DFT results

1. amorphous In-Ga-Zn-O (In:Ga:Zn = 1:1:2), Zn atom (bonded to 4 O; 3.37 Å from the defect) at an O vacancy holding two H (charge +2; as one H on metal and a hydroxyl; the missing O was bonded to 2 In and 2 Zn; nearest metals Zn at 1.8 Å, In at 2.1 Å, In at 2.4 Å, Zn at 3.0 Å and Ga at 3.4 Å): r²SCAN (remark: such values missed their lab check; a learned potential made the glass) quadrupole coupling C_Q of ⁶⁷Zn 19.7 MHz, field-gradient asymmetry η 0.68
2. sphalerite zinc selenide, As at an interstitial site (Asᵢ): G0W0 from r2SCAN + r2SCAN relaxation energies (remark: a lower state may be missing; a charge may not be stable; the host's gap may be too narrow; not converged with the cell's size; not checked against measurements) transition level above valence band (+2/+1) 0.53 eV, transition level above valence band (+1/0) 1.74 eV, transition level above valence band (0/-1) 1.88 eV